DFT results

r2SCAN+U run on Ba1 Ni1 O5 Y2 in Immm, neutral O-site vacancy, oxygen-rich environment finished: energy of formation = 5.0 eV
PBEsol run on ZrO2: monoclinic ZrO2 with 2 Al and 1 Cl added, and 2 Zr removed, in charge state −1, structure ad2f40 finished: energy relative to the initial configuration = -0.84 eV
the study of doping limits (r2SCAN, against HSE06's band edges) run on N4 Sr3 W1 in Pbca finished: p-type Fermi-level pinning energy above the valence-band maximum = 0.93 eV, n-type dopability limit below the conduction-band minimum (CBM) = -0.20 eV, larger of the n-type and p-type doping limits = 0.93 eV
DFT (PBE) run on AuCu3-type ThSn3(221) slab finished: vacuum work function = 3.8 eV
r2SCAN solubility by mass action in a pair-diffusion simulation run on 35 nm of Si with 5×10²⁰ cm⁻³ As on 1×10¹⁷ cm⁻³ In, after 0.0085 s at 1235 °C finished: surface active concentration C_act = 18.4 10¹⁹ cm⁻³
DFT (r2SCAN) run on Co2GaSn2 in P-3m1, no spin finished: bulk modulus = 133 GPa
DFT (r2SCAN) run on hexagonal WC in P-6m2, (0001) surface finished: vacuum work function = 6.0 eV; vs measured: WC (P-6m2): work function = 3.7 eV
DFT (PBE) run on Ac1 O1(100) slab in Fm-3m finished: γ_surf = 0.6 J m⁻²